Calculated properties

formula & symmetry & theory & result \\
\hline
GaInMgTe$_{4}$ & I-4 & DFT (r2SCAN) & theoretical bandgap 1.10 eV \\
CaHf$_{2}$O$_{6}$Sr & Imm2 & PBE0 & volume 13.3 Å3/atom \\